Calculated properties

Crystal  Symmetry  Functional  Net magnetic moment [μB/atom]
C1 Ga1 Mn2 Ni1  P4/mmm, tetragonal  r²SCAN  0.00